Calculated properties

Crystal; Case; Functional; Remark; Result
free-standing (011) slab of polar orthorhombic (Pca21) ZrO2 with 8 cation layers; polar axis ∥ c, H2O adsorbed on both sides (3 per side per 38 Å² cell), the positive side losing 1 H⁺ per cell to the negative side; r2SCAN+rVV10; not checked against measurements; "mean cation Bader charge in cation layer 7 (counted from the polarization's positive face) 2.68 e; mean cation Bader charge in cation layer 8 (counted from the polarization's positive face) 2.67 e"
free-standing (110) slab of monoclinic (P21/c) Hf0.5Zr0.5O2 with 8 cation layers; Hf planes alternating with Zr planes, H2O coverage: 4 per 38 Å² cell on each face; r2SCAN+rVV10; "not checked against measurements; some molecules are loosely bound and turn easily; sensitive to the arrangement of H"; "mean cation Bader charge in cation layer 7 (counted from the face with the higher vacuum level) 2.67 e; mean cation Bader charge in cation layer 8 (counted from the face with the higher vacuum level) 2.68 e"